ωB97M-V//ωB97X-D3(BJ) gives removal of one neutral iodine atom from TaI4⁺ in vacuum to leave TaI3⁺ (remark: not checked against measurements; includes a large, rough spin-orbit shift) a 0 K dissociation energy of 3.24 eV.

ωB97M-V//ωB97X-D3(BJ) predicts that I atom loss from gas-phase GeCl3I⁻ to give GeCl3⁻ (remark: not checked against measurements) has a 0 K dissociation energy of 0.82 eV.